Computed values

| Crystal | Symmetry | Case | Method | Mean density of states in a window of roughly ±0.2 eV centred on EF [states/eV per atom] |
|---|---|---|---|---|
| tetragonal NbPd4 | I4/m, #87 | (100) surface plane, film 15.6 angstroms in thickness | DFT-PBEsol | 0.699 |